{"formula": "In₂Ga₃AlP₆ (indium gallium aluminum phosphide)", "sg": "Cm", "case": "(100)-plane biaxial strain: +1.6%, cell clamped out of plane", "xc": "GGA-PBEsol", "orientationally averaged effective hole mass (harmonic average) [m_e]": 0.232, "energy relative to the unstrained structure [meV/atom]": 6.107, "average in-plane normal stress (+ tensile, − compressive) [GPa]": 2.814}
{"formula": "rhombohedral BaTiO₃", "case": "uniaxial strain ε = -0.8% along [0001]", "xc": "GLLB-SC", "remark": "doubtful", "orientationally averaged effective hole mass (harmonic average) [m_e]": 1.580}
{"formula": "HfZr₂TiS₈ (hafnium zirconium titanium sulfide)", "sg": "P4̄2m", "xc": "GGA-PBEsol", "remark": "doubtful", "orientationally averaged effective hole mass (harmonic average) [m_e]": 0.499}
{"formula": "In₂Al₅AsSb₄P₂", "sg": "Cm", "case": "uniaxial strain ε = +1% along [100]", "xc": "r²SCAN", "orientationally averaged effective hole mass (harmonic average) [m_e]": 0.284}